Computed values

At the GGA-PBEsol level, orthorhombic HfZrTi₄V₂Si₈ [#65] shows a mean bond length at the Hf site for 12-fold coordination of 2.796 Å.